Calculated properties

Q: What does r²SCAN give for LaRhCuZn (R3m)?
A: The volume-normalised absorption cross-section of a small spherical particle in water over 400–700 nm is 17 μm²/μm³ and the volume-normalised absorption cross-section of a small spherical particle in water over 700–1350 nm is 5.8 μm²/μm³.

Q: What does r²SCAN give for orthorhombic Ta5NbW6 (#71)?
A: The volume-normalised absorption cross-section of a small spherical particle in water over 400–700 nm is 14 μm²/μm³ and the volume-normalised absorption cross-section of a small spherical particle in water over 700–1350 nm is 4.5 μm²/μm³.